First-principles data

CuB4O7 in Cmcm, Ge substituting for B (site 2 of 2), 1 in 16; r2SCAN+D3(BJ)-ATM; net μ_spin per cell 3 μB; maximum local spin moment 0.586 μB
wolframite-type MgMoO4, Hf at the Mo position, 1-in-4 replacement; MS0; net μ_spin per cell 2 μB; maximum local spin moment 0.646 μB
MnFe2Al in I4/mmm, Cd substituting for Mn, 1 in 8; N12 (remark: doubtful: the moment doesn't fit the electron count, so bands are partly filled on this k-mesh); net μ_spin per cell 2.358 μB; maximum local spin moment 2.075 μB
Ag4CdGe2S7 in Cc, P substituting for S (site 2 of 7), 1 in 14; PBEsol (remark: doubtful: the moment doesn't fit the electron count, so bands are partly filled on this k-mesh); net μ_spin per cell 0.556 μB; maximum local spin moment 0.123 μB
Ag2HgSiS3Se in Cm, Fe substituting for Si, 1 in 4; r²SCAN (remark: doubtful: the moment doesn't fit the electron count, so bands are partly filled on this k-mesh); net μ_spin per cell 4.335 μB; maximum local spin moment 3.523 μB
Cu2ZnSnS4 in I-42m, Be substituting for Sn, 1 in 4; PBEsol (remark: doubtful: the moment doesn't fit the electron count, so bands are partly filled on this k-mesh); net μ_spin per cell 0.520 μB; maximum local spin moment 0.032 μB
Cs3RhF6 in R-3, Ba substituting for Cs (site 1 of 2), 1 in 9; PBEsol+SOC; net μ_spin per cell 1.002 μB; maximum local spin moment 0.383 μB; largest orbital moment magnitude on any atom 0.039 μB
AuCl6CuRb2 in #139, neutral Au-site vacancy, supercell of 40 atoms; ωB97X; net μ_spin per cell 1 μB; maximum local spin moment 0.593 μB